compound, symmetry, case, functional, remark, result
Ca2Cu3AuSn4, "P-4m2, No. 115", -, r2SCAN, -, states at Fermi level with spin-orbit coupling 0.35 per eV per atom
C12H28Cl2CuN4O10, "P-1, No. 2", -, r2SCAN+rVV10, -, formation energy -0.28 eV per atom
IrAsS4, "C2/m, No. 12", -, r2SCAN+rVV10, -, mean Bader charge (Ir) 0.66 e; mean Bader charge (As) 1.06 e; mean Bader charge (S) -0.43 e
MgGaAlO4, P4122, -, r2SCAN, -, gap slope with pressure 44.9 meV/GPa; calculated gap slope with log volume -8.69 eV; calculated least direct gap slope with log volume -8.69 eV; hydrostatic bulk modulus 193 GPa
SrRu2Zn2B, "P4/mmm, No. 123", -, r2SCAN, -, absorption of a small sphere in water (400 to 700 nm) 17 μm²/μm³; absorption of a small sphere in water (700 to 1350 nm) 9.2 μm²/μm³
CaMg4S5, "C2/m, No. 12", -, r2SCAN, -, mean Bader basin volume (Ca) 12.3 Å³; mean Bader basin volume (Mg) 5.8 Å³; mean Bader basin volume (S) 30.3 Å³
double perovskite Cs2LiGdCl6, -, 155Gd Mössbauer spectrum, r2SCAN+rVV10, -, isomer shift against a source in SmPd3 (Gd) 0.51 mm/s; quadrupole coupling (Gd) 0.00 mm/s
PtCr2Te6, "P-31m, No. 162", -, HSE06, -, calculated band gap 0.00 eV
CsTl2CeBr6, "P21/c, No. 14", -, r2SCAN+U, -, "electrons per atom (filled shells, Cs 5p) 6.0; band centre from the valence band top (filled shells, Cs 5p) -7.94 eV; electrons per atom (filled shells, Tl 6s) 2.0; band centre from the valence band top (filled shells, Tl 6s) -4.30 eV; electrons per atom (filled shells, Tl 6p) 0.7; electrons per atom (filled shells, Ce 5d) 1.6"
KHBr, "C2/m, No. 12", -, r2SCAN+rVV10, -, mean Bader charge (K) 0.85 e; mean Bader charge (H) -0.02 e; mean Bader charge (Br) -0.83 e
Ba2VO4, "I4/mmm, No. 139", -, r2SCAN+U, -, electron density of states mass 7.8 m_e; effective density of conduction states at 300 K 5.5e+20 per cm³; distance to the next conduction band of its spin 0.00 eV; hole mass 3.6 m_e; hole density of states mass 6.1 m_e; effective density of valence states at 300 K 3.8e+20 per cm³
Mn3NiPd12, "P4/mmm, No. 123", -, r2SCAN, -, field gradient Vzz (Ni) 4.38 ×10²¹ V/m²; field gradient's asymmetry (Ni) 0.00; quadrupole coupling size (Ni) 17.2 MHz; highest NQR line (Ni) 8.58 MHz
BaAu2Sn2, "P4/nmm, No. 129", -, r2SCAN, -, density 9.70 g/cm³
Ni4PtCu4, I4/mmm, -, r2SCAN, -, resistivity times mean free path along worst axis 14.2 ×10⁻¹⁶ Ω m²
TiTa2Si2, "P4/mbm, No. 127", -, r2SCAN, "metallic, and in good metals electrons carry most of the heat", electronic thermal conductivity by Wiedemann Franz at 300 K 28 W/(m K); bulk over shear modulus 1.48; longitudinal sound speed 6.23 km/s; transverse sound speed 3.71 km/s; mean sound speed 4.11 km/s; Debye temperature 493 K; minimum lattice thermal conductivity 1.2 W/(m K)
Pd2Ag, "I4/mmm, No. 139", -, r2SCAN, -, interband ε2 (3 eV) 9.8; interband ε2 (5 eV) 4.8
Na2CoTe2F, "P-3m1, No. 164", -, r2SCAN, -, interband ε2 (0.5 eV) 0.02; interband ε2 (0.75 eV) 0.15; interband ε2 (1 eV) 5.9; interband ε2 (1.25 eV) 13; interband ε2 (1.5 eV) 12; interband ε2 (2 eV) 11
RbBiCrCl6, "C2, No. 5", -, r2SCAN+U+rVV10, -, magnetisation 0.17 T
Rb2PbZnI6, R3, -, r2SCAN+rVV10, -, "band centre from the valence band top (filled shells, Zn 3d) -6.71 eV; electrons per atom (filled shells, I 5p) 5.5; band centre from the valence band top (filled shells, I 5p) -1.37 eV"
Sr3CaPd2, "C2/m, No. 12", -, r2SCAN+rVV10, -, volume 34.9 Å³ per atom
Rb2SiOSe2, "C2/m, No. 12", -, r2SCAN+rVV10, -, gap slope with pressure 140 meV/GPa; calculated gap slope with log volume -2.01 eV; calculated least direct gap slope with log volume -2.18 eV; hydrostatic bulk modulus 14.4 GPa
AgScZrSe4, "Imma, No. 74", -, r2SCAN + SOC, -, r2SCAN gap with the coupling 0.39 eV
VCr2Ge, "Ama2, No. 40", -, r2SCAN, -, plasma frequency 2.47 eV; rms Fermi velocity 2.38 ×10⁵ m/s; resistivity times mean free path 20.4 ×10⁻¹⁶ Ω m²; lowest plasma frequency 1.95 eV; highest plasma frequency 3.05 eV; resistivity times mean free path along best axis 13.6 ×10⁻¹⁶ Ω m²
TiNb3Ge2C2, "P3m1, No. 156", -, r2SCAN, -, bulk modulus 191 GPa
Rh2WO6, "P42/mnm, No. 136", -, r2SCAN, -, interband ε2 (3 eV) 7.0; interband ε2 (5 eV) 7.2
Ca2Ga6Al, "P-3m1, No. 164", -, r2SCAN, -, plasma frequency 5.20 eV; rms Fermi velocity 8.02 ×10⁵ m/s; resistivity times mean free path 15.5 ×10⁻¹⁶ Ω m²; lowest plasma frequency 3.32 eV; highest plasma frequency 5.92 eV; resistivity times mean free path along best axis 12.5 ×10⁻¹⁶ Ω m²
LuUCu4Si4, P4/mmm, -, r2SCAN, -, nearest neighbours (Si–Si) 2.33 Å; nearest neighbours (Cu–Si) 2.34 Å; nearest neighbours (Lu–Si) 3.02 Å; nearest neighbours (U–Si) 3.03 Å
Sr2Pd3AlSi4, "P-4m2, No. 115", -, r2SCAN, -, wavelength (dip in reflectance) 460 nm; reflectance (dip in reflectance) 34 %
Ca2Au4ZnSn3, "P-4m2, No. 115", -, r2SCAN, -, absorption of a small sphere in water (400 to 700 nm) 21 μm²/μm³; absorption of a small sphere in water (700 to 1350 nm) 6.4 μm²/μm³
BiPdS, "P213, No. 198", -, r2SCAN, -, wavelength (dip in reflectance) 460 nm; reflectance (dip in reflectance) 42 %
C15 LaRu2, -, -, r2SCAN, -, plasma frequency 3.17 eV; rms Fermi velocity 2.58 ×10⁵ m/s; resistivity times mean free path 14.2 ×10⁻¹⁶ Ω m²
Ca5AgGa2, "I4/mcm, No. 140", -, r2SCAN, -, unscreened plasma energy of free electrons 2.34 eV; least unscreened plasma energy over polarisations 2.12 eV; lowest plasmon 10.46 eV; plasmonic quality −ε1/ε2 at 633 nm 0.74; sunlight absorbed by an opaque piece 35 %; daylight through a 10 nm film 38 %